Computed values

rhombohedral CsY(CO₃)₂ [R3̄m, #166] by DD-r²SCANH with spin-orbit coupling => difference between the lowest direct and fundamental band gaps (E_dir − Eg) in DD-r2SCANH 0.01 eV
Li2SrNb2O7 [I4/mmm] by DD-r²SCANH with spin-orbit coupling => difference between the lowest direct and fundamental band gaps (E_dir − Eg) in DD-r2SCANH 0.48 eV
rhombohedral KAuF₆ [R3̄, #148] by DD-r²SCANH with spin-orbit coupling => difference between the lowest direct and fundamental band gaps (E_dir − Eg) in DD-r2SCANH 0.03 eV
trigonal Y₂O₂S by DD-r²SCANH with spin-orbit coupling => difference between the lowest direct and fundamental band gaps (E_dir − Eg) in DD-r2SCANH 0.24 eV
orthorhombic Rb₂CrO₄ [Pnma, #62] by DD-r²SCANH with spin-orbit coupling => difference between the lowest direct and fundamental band gaps (E_dir − Eg) in DD-r2SCANH 0.00 eV
orthorhombic Rb₂PdSe₂ [Immm, #71] by DD-r²SCANH with spin-orbit coupling => difference between the lowest direct and fundamental band gaps (E_dir − Eg) in DD-r2SCANH 0.59 eV
hexagonal SrLaBr₅ [P6₃/m, #176] by DD-r²SCANH with spin-orbit coupling => difference between the lowest direct and fundamental band gaps (E_dir − Eg) in DD-r2SCANH 0.00 eV
orthorhombic LaAcO₂Te [Cmcm, #63] by DD-r²SCANH with spin-orbit coupling => difference between the lowest direct and fundamental band gaps (E_dir − Eg) in DD-r2SCANH 0.09 eV
tetragonal NaIF₄ [I4/mcm, #140] by DD-r²SCANH with spin-orbit coupling => difference between the lowest direct and fundamental band gaps (E_dir − Eg) in DD-r2SCANH 0.00 eV
CaLu2Te2Br4 [C2/m] by DD-r²SCANH with spin-orbit coupling => difference between the lowest direct and fundamental band gaps (E_dir − Eg) in DD-r2SCANH 0.13 eV
trigonal LiYS₂ [P3̄m1, #164] by DD-r²SCANH with spin-orbit coupling => difference between the lowest direct and fundamental band gaps (E_dir − Eg) in DD-r2SCANH 0.68 eV
CsZn2(BO3)F2 [R32] by DD-r²SCANH with spin-orbit coupling => difference between the lowest direct and fundamental band gaps (E_dir − Eg) in DD-r2SCANH 0.54 eV
RbPH2S4 [Fdd2] by DD-r²SCANH with spin-orbit coupling => difference between the lowest direct and fundamental band gaps (E_dir − Eg) in DD-r2SCANH 0.00 eV
alpha-BiTaO₄ by DD-r²SCANH with spin-orbit coupling => difference between the lowest direct and fundamental band gaps (E_dir − Eg) in DD-r2SCANH 0.00 eV
LaWN3 [R3c] by DD-r²SCANH with spin-orbit coupling => difference between the lowest direct and fundamental band gaps (E_dir − Eg) in DD-r2SCANH 0.25 eV
cubic Rb₂NaBiBr₆ [Fm3̄m, #225] by DD-r²SCANH with spin-orbit coupling => difference between the lowest direct and fundamental band gaps (E_dir − Eg) in DD-r2SCANH 0.32 eV
stibioclaudetite (SbAsO₃) by DD-r²SCANH with spin-orbit coupling => difference between the lowest direct and fundamental band gaps (E_dir − Eg) in DD-r2SCANH 0.10 eV
tetragonal RbSn₂Cl₅ [I4/mcm, #140] by DD-r²SCANH with spin-orbit coupling => difference between the lowest direct and fundamental band gaps (E_dir − Eg) in DD-r2SCANH 0.09 eV
γ′-GaSe by DD-r²SCANH with spin-orbit coupling => difference between the lowest direct and fundamental band gaps (E_dir − Eg) in DD-r2SCANH 0.00 eV
trigonal LiLu₂O₂N [P3̄m1, #164] by DD-r²SCANH with spin-orbit coupling => difference between the lowest direct and fundamental band gaps (E_dir − Eg) in DD-r2SCANH 0.68 eV
rhombohedral Sr₃MoO₆ [R3̄, #148] by DD-r²SCANH with spin-orbit coupling => difference between the lowest direct and fundamental band gaps (E_dir − Eg) in DD-r2SCANH 0.16 eV
trigonal LiLuMgN₂ [P3m1, #156] by DD-r²SCANH with spin-orbit coupling => difference between the lowest direct and fundamental band gaps (E_dir − Eg) in DD-r2SCANH 0.65 eV
trigonal Tl₂BaSe₂ [P3̄m1, #164] by DD-r²SCANH with spin-orbit coupling => difference between the lowest direct and fundamental band gaps (E_dir − Eg) in DD-r2SCANH 0.03 eV
NaLiZnSe2 [I-4m2] by DD-r²SCANH with spin-orbit coupling => difference between the lowest direct and fundamental band gaps (E_dir − Eg) in DD-r2SCANH 0.08 eV